threefold-coordinated Si atom (C_3≡Si•) near the interface of SiO₂ on polar 4H-SiC faces, 0.8 Å into the 4H-SiC from interface 1, the Si face, (0001), of 4H-SiC against SiO2, total charge 0, reaction: Si• + H2S → Si-SH + H
functional: RPBE
remark: one path at one site in one model; the end is hardly a minimum; not checked against measurements
reaction energy (final less initial state): 1.67 eV